- hexagonal Li8TiO6 (lithium titanium oxide) (#185), temperature: 300: Boltzmann equation in the hybrid HSE06 average κL at 300 K (HSE06, BTE) 5.92 W m⁻¹ K⁻¹, HSE06 Boltzmann-transport lattice thermal conductivity κl along the poorest-conducting direction at 300 K 5.83 W m⁻¹ K⁻¹, highest-to-lowest directional ratio of lattice thermal conductivity κl at 300 K obtained by solving the BTE with HSE06 1.02, average fractional linewidth Γ/ω at T = 300 K from the HSE06 phonon BTE 3.24 %, proportion of lattice thermal conductivity due to interband phonon tunnelling at 300 K (Boltzmann transport, HSE06) 13.83 %
- tetragonal Al2SiTe (#122), temperature: 300: Boltzmann equation in the hybrid HSE06 average κL at 300 K (HSE06, BTE) 15.93 W m⁻¹ K⁻¹, HSE06 Boltzmann-transport lattice thermal conductivity κl along the poorest-conducting direction at 300 K 14.99 W m⁻¹ K⁻¹, highest-to-lowest directional ratio of lattice thermal conductivity κl at 300 K obtained by solving the BTE with HSE06 1.09, average fractional linewidth Γ/ω at T = 300 K from the HSE06 phonon BTE 0.67 %, proportion of lattice thermal conductivity due to interband phonon tunnelling at 300 K (Boltzmann transport, HSE06) 0.67 %
- orthorhombic B2MgO4 (#60), temperature: 300: Boltzmann equation in the hybrid HSE06 average κL at 300 K (HSE06, BTE) 6.68 W m⁻¹ K⁻¹, smallest eigenvalue of the HSE06 κl tensor at 300 K 3.70 W m⁻¹ K⁻¹, lattice thermal conductivity anisotropy κ_max/κ_min at 300 K (HSE06) 3.28, mean phonon Γ/ω (HSE06, 300 K) 2.2 %, proportion of lattice thermal conductivity due to interband phonon tunnelling at 300 K (Boltzmann transport, HSE06) 8.92 %
- tilasite (AsCaFMgO4), temperature: 300: Boltzmann equation in the hybrid HSE06 average κL at 300 K (HSE06, BTE) 2.08 W m⁻¹ K⁻¹, HSE06 Boltzmann-transport lattice thermal conductivity κl along the poorest-conducting direction at 300 K 1.88 W m⁻¹ K⁻¹, highest-to-lowest directional ratio of lattice thermal conductivity κl at 300 K obtained by solving the BTE with HSE06 1.26, average fractional linewidth Γ/ω at T = 300 K from the HSE06 phonon BTE 4.41 %, proportion of lattice thermal conductivity due to interband phonon tunnelling at 300 K (Boltzmann transport, HSE06) 27.05 %
- orthorhombic InMg2N4P (#31), temperature: 300: Boltzmann equation in the hybrid HSE06 average κL at 300 K (HSE06, BTE) 31.61 W m⁻¹ K⁻¹, HSE06 Boltzmann-transport lattice thermal conductivity κl along the poorest-conducting direction at 300 K 25.75 W m⁻¹ K⁻¹, highest-to-lowest directional ratio of lattice thermal conductivity κl at 300 K obtained by solving the BTE with HSE06 1.35, average fractional linewidth Γ/ω at T = 300 K from the HSE06 phonon BTE 0.58 %, proportion of lattice thermal conductivity due to interband phonon tunnelling at 300 K (Boltzmann transport, HSE06) 0.56 %
- tetragonal Al2GeS (#122), temperature: 300: Boltzmann equation in the hybrid HSE06 average κL at 300 K (HSE06, BTE) 16.13 W m⁻¹ K⁻¹, HSE06 Boltzmann-transport lattice thermal conductivity κl along the poorest-conducting direction at 300 K 15.95 W m⁻¹ K⁻¹, highest-to-lowest directional ratio of lattice thermal conductivity κl at 300 K obtained by solving the BTE with HSE06 1.03, average fractional linewidth Γ/ω at T = 300 K from the HSE06 phonon BTE 0.75 %, proportion of lattice thermal conductivity due to interband phonon tunnelling at 300 K (Boltzmann transport, HSE06) 1.43 %
- rhombohedral F3Ga, temperature: 300: Boltzmann equation in the hybrid HSE06 average κL at 300 K (HSE06, BTE) 8.11 W m⁻¹ K⁻¹, HSE06 Boltzmann-transport lattice thermal conductivity κl along the poorest-conducting direction at 300 K 7.14 W m⁻¹ K⁻¹, highest-to-lowest directional ratio of lattice thermal conductivity κl at 300 K obtained by solving the BTE with HSE06 1.41, average fractional linewidth Γ/ω at T = 300 K from the HSE06 phonon BTE 2.30 %, proportion of lattice thermal conductivity due to interband phonon tunnelling at 300 K (Boltzmann transport, HSE06) 5.09 %
- Cu2HgSnSeS3 (Cm), temperature: 300: Boltzmann equation in the hybrid HSE06 average κL at 300 K (HSE06, BTE) 2.34 W m⁻¹ K⁻¹, HSE06 Boltzmann-transport lattice thermal conductivity κl along the poorest-conducting direction at 300 K 2.01 W m⁻¹ K⁻¹, highest-to-lowest directional ratio of lattice thermal conductivity κl at 300 K obtained by solving the BTE with HSE06 1.27, average fractional linewidth Γ/ω at T = 300 K from the HSE06 phonon BTE 4.09 %, proportion of lattice thermal conductivity due to interband phonon tunnelling at 300 K (Boltzmann transport, HSE06) 4.25 %
- orthorhombic LaO3Sc, temperature: 300: Boltzmann equation in the hybrid HSE06 average κL at 300 K (HSE06, BTE) 5.16 W m⁻¹ K⁻¹, smallest eigenvalue of the HSE06 κl tensor at 300 K 4.60 W m⁻¹ K⁻¹, highest-to-lowest directional ratio of lattice thermal conductivity κl at 300 K obtained by solving the BTE with HSE06 1.21, average fractional linewidth Γ/ω at T = 300 K from the HSE06 phonon BTE 2.70 %, proportion of lattice thermal conductivity due to interband phonon tunnelling at 300 K (Boltzmann transport, HSE06) 8.47 %
- stannite-type Ag2S4SnZn, temperature: 300: Boltzmann equation in the hybrid HSE06 average κL at 300 K (HSE06, BTE) 2.10 W m⁻¹ K⁻¹, HSE06 Boltzmann-transport lattice thermal conductivity κl along the poorest-conducting direction at 300 K 1.69 W m⁻¹ K⁻¹, highest-to-lowest directional ratio of lattice thermal conductivity κl at 300 K obtained by solving the BTE with HSE06 1.36, average fractional linewidth Γ/ω at T = 300 K from the HSE06 phonon BTE 3.27 %, proportion of lattice thermal conductivity due to interband phonon tunnelling at 300 K (Boltzmann transport, HSE06) 5.82 %
- rhombohedral Sc3GaO6 (scandium gallium oxide) (#148), temperature: 300: Boltzmann equation in the hybrid HSE06 average κL at 300 K (HSE06, BTE) 12.33 W m⁻¹ K⁻¹, HSE06 Boltzmann-transport lattice thermal conductivity κl along the poorest-conducting direction at 300 K 11.68 W m⁻¹ K⁻¹, highest-to-lowest directional ratio of lattice thermal conductivity κl at 300 K obtained by solving the BTE with HSE06 1.08, average fractional linewidth Γ/ω at T = 300 K from the HSE06 phonon BTE 1.59 %, proportion of lattice thermal conductivity due to interband phonon tunnelling at 300 K (Boltzmann transport, HSE06) 6.55 %
- Sn(SeO4)2 (C2/c), temperature: 300: Boltzmann equation in the hybrid HSE06+D3 average κL at 300 K (HSE06, BTE) 1.81 W m⁻¹ K⁻¹, HSE06 Boltzmann-transport lattice thermal conductivity κl along the poorest-conducting direction at 300 K 0.67 W m⁻¹ K⁻¹, highest-to-lowest directional ratio of lattice thermal conductivity κl at 300 K obtained by solving the BTE with HSE06 5.45, average fractional linewidth Γ/ω at T = 300 K from the HSE06 phonon BTE 2.59 %, proportion of lattice thermal conductivity due to interband phonon tunnelling at 300 K (Boltzmann transport, HSE06) 10.73 %
- monoclinic O4Y2 (#12), temperature: 300: Boltzmann equation in the hybrid HSE06 average κL at 300 K (HSE06, BTE) 16.93 W m⁻¹ K⁻¹, HSE06 Boltzmann-transport lattice thermal conductivity κl along the poorest-conducting direction at 300 K 15.11 W m⁻¹ K⁻¹, highest-to-lowest directional ratio of lattice thermal conductivity κl at 300 K obtained by solving the BTE with HSE06 1.18, average fractional linewidth Γ/ω at T = 300 K from the HSE06 phonon BTE 1.20 %, proportion of lattice thermal conductivity due to interband phonon tunnelling at 300 K (Boltzmann transport, HSE06) 1.00 %
- orthorhombic Cu2S4SiZn (#31), temperature: 300: Boltzmann equation in the hybrid HSE06 average κL at 300 K (HSE06, BTE) 6.26 W m⁻¹ K⁻¹, HSE06 Boltzmann-transport lattice thermal conductivity κl along the poorest-conducting direction at 300 K 5.40 W m⁻¹ K⁻¹, highest-to-lowest directional ratio of lattice thermal conductivity κl at 300 K obtained by solving the BTE with HSE06 1.28, average fractional linewidth Γ/ω at T = 300 K from the HSE06 phonon BTE 2.60 %, proportion of lattice thermal conductivity due to interband phonon tunnelling at 300 K (Boltzmann transport, HSE06) 2.00 %
- tetragonal TbVO4 (terbium vanadium oxide) (#141), temperature: 300: Boltzmann equation in the hybrid HSE06 average κL at 300 K (HSE06, BTE) 7.86 W m⁻¹ K⁻¹, HSE06 Boltzmann-transport lattice thermal conductivity κl along the poorest-conducting direction at 300 K 7.16 W m⁻¹ K⁻¹, highest-to-lowest directional ratio of lattice thermal conductivity κl at 300 K obtained by solving the BTE with HSE06 1.29, average fractional linewidth Γ/ω at T = 300 K from the HSE06 phonon BTE 2.00 %, proportion of lattice thermal conductivity due to interband phonon tunnelling at 300 K (Boltzmann transport, HSE06) 5.00 %
- monoclinic Mg2CdS3 (magnesium cadmium sulfide) (#9), temperature: 300: Boltzmann equation in the hybrid HSE06 average κL at 300 K (HSE06, BTE) 8.43 W m⁻¹ K⁻¹, HSE06 Boltzmann-transport lattice thermal conductivity κl along the poorest-conducting direction at 300 K 7.57 W m⁻¹ K⁻¹, highest-to-lowest directional ratio of lattice thermal conductivity κl at 300 K obtained by solving the BTE with HSE06 1.25, average fractional linewidth Γ/ω at T = 300 K from the HSE06 phonon BTE 1.12 %
- monoclinic ZnSnNb2O8 (zinc tin niobium oxide) (#15), temperature: 300, grain: 20: Boltzmann equation in the hybrid HSE06 average κL at 300 K (HSE06, BTE) 4.48 W m⁻¹ K⁻¹, HSE06 Boltzmann-transport lattice thermal conductivity κl along the poorest-conducting direction at 300 K 3.09 W m⁻¹ K⁻¹, highest-to-lowest directional ratio of lattice thermal conductivity κl at 300 K obtained by solving the BTE with HSE06 1.99, average fractional linewidth Γ/ω at T = 300 K from the HSE06 phonon BTE 2.25 %, proportion of lattice thermal conductivity due to interband phonon tunnelling at 300 K (Boltzmann transport, HSE06) 14.43 %, κl,avg (HSE06, T = 300 K, grain size 20 nm) 2.56 W m⁻¹ K⁻¹
- trigonal BaMg5As4 (barium magnesium arsenide) (#164), temperature: 300: Boltzmann equation in the hybrid HSE06 average κL at 300 K (HSE06, BTE) 1.45 W m⁻¹ K⁻¹, HSE06 Boltzmann-transport lattice thermal conductivity κl along the poorest-conducting direction at 300 K 1.42 W m⁻¹ K⁻¹, highest-to-lowest directional ratio of lattice thermal conductivity κl at 300 K obtained by solving the BTE with HSE06 1.03, average fractional linewidth Γ/ω at T = 300 K from the HSE06 phonon BTE 4.00 %, proportion of lattice thermal conductivity due to interband phonon tunnelling at 300 K (Boltzmann transport, HSE06) 13.64 %
- ZrMoN2 (P63/mmc), temperature: 300: Boltzmann equation in the hybrid HSE06 (remark: without scattering by electrons; metallic, and in good metals electrons carry most of the heat; the lattice part leaves out scattering by electrons, so may be too high) average κL at 300 K (HSE06, BTE) 67.34 W m⁻¹ K⁻¹, smallest eigenvalue of the HSE06 κl tensor at 300 K 41.43 W m⁻¹ K⁻¹, highest-to-lowest directional ratio of lattice thermal conductivity κl at 300 K obtained by solving the BTE with HSE06 1.94
- double perovskite CuO6Sr2Te, temperature: 300: Boltzmann equation in the hybrid HSE06 (remark: without scattering by spins) average κL at 300 K (HSE06, BTE) 2.08 W m⁻¹ K⁻¹, HSE06 Boltzmann-transport lattice thermal conductivity κl along the poorest-conducting direction at 300 K 1.76 W m⁻¹ K⁻¹, highest-to-lowest directional ratio of lattice thermal conductivity κl at 300 K obtained by solving the BTE with HSE06 1.28
- chalcopyrite As2SiZn (#122), temperature: 300: Boltzmann equation in the hybrid HSE06 average κL at 300 K (HSE06, BTE) 21.06 W m⁻¹ K⁻¹, HSE06 Boltzmann-transport lattice thermal conductivity κl along the poorest-conducting direction at 300 K 20.70 W m⁻¹ K⁻¹, highest-to-lowest directional ratio of lattice thermal conductivity κl at 300 K obtained by solving the BTE with HSE06 1.03, average fractional linewidth Γ/ω at T = 300 K from the HSE06 phonon BTE 0.48 %, proportion of lattice thermal conductivity due to interband phonon tunnelling at 300 K (Boltzmann transport, HSE06) 0.76 % [expt.: thermal conductivity = 14 W/(m K) (298 K)]
- triclinic CuFNbO3 (#2), temperature: 300: Boltzmann equation in the hybrid HSE06 (remark: without scattering by spins) average κL at 300 K (HSE06, BTE) 5.47 W m⁻¹ K⁻¹, HSE06 Boltzmann-transport lattice thermal conductivity κl along the poorest-conducting direction at 300 K 2.38 W m⁻¹ K⁻¹, highest-to-lowest directional ratio of lattice thermal conductivity κl at 300 K obtained by solving the BTE with HSE06 3.07
- orthorhombic HfPS (#71), temperature: 300: Boltzmann equation in the hybrid HSE06 (remark: without scattering by electrons; metallic, and in good metals electrons carry most of the heat; the lattice part leaves out scattering by electrons, so may be too high) average κL at 300 K (HSE06, BTE) 18.73 W m⁻¹ K⁻¹, HSE06 Boltzmann-transport lattice thermal conductivity κl along the poorest-conducting direction at 300 K 13.49 W m⁻¹ K⁻¹, highest-to-lowest directional ratio of lattice thermal conductivity κl at 300 K obtained by solving the BTE with HSE06 1.59
- orthorhombic LiHgVO4 (lithium mercury vanadium oxide) (#63), temperature: 300, grain: 50: Boltzmann equation in the hybrid HSE06 average κL at 300 K (HSE06, BTE) 2.35 W m⁻¹ K⁻¹, HSE06 Boltzmann-transport lattice thermal conductivity κl along the poorest-conducting direction at 300 K 1.29 W m⁻¹ K⁻¹, highest-to-lowest directional ratio of lattice thermal conductivity κl at 300 K obtained by solving the BTE with HSE06 2.29, average fractional linewidth Γ/ω at T = 300 K from the HSE06 phonon BTE 6.10 %, proportion of lattice thermal conductivity due to interband phonon tunnelling at 300 K (Boltzmann transport, HSE06) 11.36 %, κl,avg (HSE06, T = 300 K, grain size 50 nm) 1.7 W m⁻¹ K⁻¹
- chalcopyrite GeP2Zn (#122), temperature: 300: Boltzmann equation in the hybrid HSE06+D3 average κL at 300 K (HSE06, BTE) 48.74 W m⁻¹ K⁻¹, HSE06 Boltzmann-transport lattice thermal conductivity κl along the poorest-conducting direction at 300 K 48.73 W m⁻¹ K⁻¹, highest-to-lowest directional ratio of lattice thermal conductivity κl at 300 K obtained by solving the BTE with HSE06 1.00, average fractional linewidth Γ/ω at T = 300 K from the HSE06 phonon BTE 0.57 %, proportion of lattice thermal conductivity due to interband phonon tunnelling at 300 K (Boltzmann transport, HSE06) 0.41 % [expt.: thermal conductivity = 36 W/(m K) (chalcopyrite, single crystal)]
- orthorhombic Ga2GeMgN4 (#31), temperature: 300: Boltzmann equation in the hybrid HSE06 average κL at 300 K (HSE06, BTE) 95.55 W m⁻¹ K⁻¹, smallest eigenvalue of the HSE06 κl tensor at 300 K 93.3 W m⁻¹ K⁻¹, highest-to-lowest directional ratio of lattice thermal conductivity κl at 300 K obtained by solving the BTE with HSE06 1.04, average fractional linewidth Γ/ω at T = 300 K from the HSE06 phonon BTE 0.42 %, proportion of lattice thermal conductivity due to interband phonon tunnelling at 300 K (Boltzmann transport, HSE06) 0.17 %
- tetragonal Na2Zn2O3 (sodium zinc oxide) (#96), temperature: 300: Boltzmann equation in the hybrid HSE06 average κL at 300 K (HSE06, BTE) 4.08 W m⁻¹ K⁻¹, HSE06 Boltzmann-transport lattice thermal conductivity κl along the poorest-conducting direction at 300 K 4.00 W m⁻¹ K⁻¹, highest-to-lowest directional ratio of lattice thermal conductivity κl at 300 K obtained by solving the BTE with HSE06 1.03, average fractional linewidth Γ/ω at T = 300 K from the HSE06 phonon BTE 3.30 %, proportion of lattice thermal conductivity due to interband phonon tunnelling at 300 K (Boltzmann transport, HSE06) 16.00 %
- rhombohedral TlCuF6 (thallium copper fluoride) (#148), temperature: 300: Boltzmann equation in the hybrid HSE06 (remark: without scattering by spins) average κL at 300 K (HSE06, BTE) 4.25 W m⁻¹ K⁻¹, smallest eigenvalue of the HSE06 κl tensor at 300 K 3.69 W m⁻¹ K⁻¹, lattice thermal conductivity anisotropy κ_max/κ_min at 300 K (HSE06) 1.46
- rhombohedral NiO6SeZn2 (#146), temperature: 300, grain: 20: Boltzmann equation in the hybrid HSE06 (remark: without scattering by spins) average κL at 300 K (HSE06, BTE) 5.26 W m⁻¹ K⁻¹, HSE06 Boltzmann-transport lattice thermal conductivity κl along the poorest-conducting direction at 300 K 4.44 W m⁻¹ K⁻¹, highest-to-lowest directional ratio of lattice thermal conductivity κl at 300 K obtained by solving the BTE with HSE06 1.27, κl,avg (HSE06, T = 300 K, grain size 20 nm) 2.34 W m⁻¹ K⁻¹
- Cd4Se3S (R3m), temperature: 300: Boltzmann equation in the hybrid HSE06 average κL at 300 K (HSE06, BTE) 8.18 W m⁻¹ K⁻¹, HSE06 Boltzmann-transport lattice thermal conductivity κl along the poorest-conducting direction at 300 K 8.14 W m⁻¹ K⁻¹, highest-to-lowest directional ratio of lattice thermal conductivity κl at 300 K obtained by solving the BTE with HSE06 1.01, average fractional linewidth Γ/ω at T = 300 K from the HSE06 phonon BTE 2.45 %, proportion of lattice thermal conductivity due to interband phonon tunnelling at 300 K (Boltzmann transport, HSE06) 1.96 %
- BaTe2O6 (Cmcm), temperature: 300: Boltzmann equation in the hybrid HSE06 average κL at 300 K (HSE06, BTE) 1.48 W m⁻¹ K⁻¹, HSE06 Boltzmann-transport lattice thermal conductivity κl along the poorest-conducting direction at 300 K 0.41 W m⁻¹ K⁻¹, highest-to-lowest directional ratio of lattice thermal conductivity κl at 300 K obtained by solving the BTE with HSE06 5.29, average fractional linewidth Γ/ω at T = 300 K from the HSE06 phonon BTE 4.81 %, proportion of lattice thermal conductivity due to interband phonon tunnelling at 300 K (Boltzmann transport, HSE06) 25.53 %
- Ag2InBS4 (I-4), temperature: 300: Boltzmann equation in the hybrid HSE06 average κL at 300 K (HSE06, BTE) 0.79 W m⁻¹ K⁻¹, HSE06 Boltzmann-transport lattice thermal conductivity κl along the poorest-conducting direction at 300 K 0.69 W m⁻¹ K⁻¹, highest-to-lowest directional ratio of lattice thermal conductivity κl at 300 K obtained by solving the BTE with HSE06 1.23, average fractional linewidth Γ/ω at T = 300 K from the HSE06 phonon BTE 3.64 %, proportion of lattice thermal conductivity due to interband phonon tunnelling at 300 K (Boltzmann transport, HSE06) 14.61 %